Calculated properties

Task: estimate the PBE+D3(BJ) result for MoReS4 (Pmmn).
Answer: lattice constant a 3.115 Å, lattice constant b 12.04 Å, lattice constant c 5.447 Å, density 6.668 g/cm³, mean distance to the nearest neighbour 2.386 Å and mean spacing of the layers 6.022 Å